{"formula": "ordered SnS₀.₄Se₀.₄Te₀.₂", "sg": "R3m", "xc": "TM", "remark": "doubtful: the gap is so narrow that the bands may be inverted", "directional harmonic mean hole mass ⟨1/m_h*⟩⁻¹ [m_e]": 0.145}
{"formula": "Sc₃Rh₂", "sg": "P3̄m1", "xc": "SCAN", "calculated electronic band gap [eV]": 0.00}
{"formula": "AgHgPS₄", "sg": "Pc", "xc": "PBEsol", "formation enthalpy [eV atom⁻¹]": -0.24}
{"formula": "Sc6InN7", "sg": "Immm", "xc": "r2SCAN", "formation enthalpy [eV atom⁻¹]": -1.86}
{"formula": "SbSCl", "sg": "C2/m", "xc": "rVV10", "mean atomic volume [A^3/atom]": 26.0}
{"formula": "CaMn₂O₈", "sg": "P3̄m1", "xc": "optB88-vdW", "lowest optical-branch frequency at the BZ center (negative for an imaginary mode) [cm⁻¹]": 63.07}
{"formula": "BaAuZn₂Sn", "sg": "I4mm", "xc": "PBEsol", "bulk elastic modulus [GPa]": 63}
{"formula": "Pb3CdS4", "sg": "Pmmm", "xc": "GAM", "mean atomic volume [A^3/atom]": 27.1}
{"formula": "InSc₂Zr", "sg": "P4/mmm", "xc": "r2SCAN", "ρ_calc [g cm⁻³]": 5.308, "⟨d_NN⟩ [Å]": 3.122, "cell length a [Å]": 3.343, "c-axis lattice parameter [Å]": 8.282, "average of the 12 shortest interatomic distances from the In site [Å]": 3.182}
{"formula": "Ti", "sg": "P6/mmm", "case": "-2.4% uniaxial strain along [1-100]", "xc": "GFN1-xTB (tight binding)", "remark": "without LO-TO splitting", "highest phonon wavenumber at q = 0 (without LO–TO splitting) [cm⁻¹]": 296}
{"formula": "W₃NbC₄", "sg": "P6̄m2", "xc": "PBEsol", "lowest optical-branch frequency at the BZ center (negative for an imaginary mode) [cm⁻¹]": 109.6, "phonon resistivity ρ_ph perpendicular to c at T = 300 K [μΩ·cm]": 17.52, "phonon contribution to the c-axis resistivity at 300 K [μΩ·cm]": 50.72, "electron-phonon coupling constant λ": 0.308, "electronic MFP λ_e (T = 300 K) [nm]": 8.479}
{"formula": "TiNiCo₄", "sg": "F4̄3m", "case": "in the unit cell of TiIrCo₄", "xc": "MACE-MPA-0 (machine-learned potential)", "remark": "without LO-TO splitting", "highest phonon wavenumber at q = 0 (without LO–TO splitting) [cm⁻¹]": 338}
{"formula": "KCaBN₂", "sg": "I4̄m2", "xc": "r2SCAN", "directional harmonic mean hole mass ⟨1/m_h*⟩⁻¹ [m_e]": 3.661}
{"formula": "Na₂Ag₃Br₅", "sg": "C2/m", "xc": "PBEsol", "lowest optical-branch frequency at the BZ center (negative for an imaginary mode) [cm⁻¹]": 39.26, "average high-frequency dielectric constant": 4.784, "polarization-averaged long-wavelength refractive index": 2.187}
{"formula": "MoPt₃", "sg": "Pm3̄m", "xc": "r2SCAN+SOC", "net magnetization [μB/atom]": 0.51}
{"formula": "BaBiAsO₆", "sg": "P312", "case": "in the unit cell of SrBiAsO₆", "xc": "DD-r2SCANH", "calculated direct gap E_g,dir [eV]": 4.459}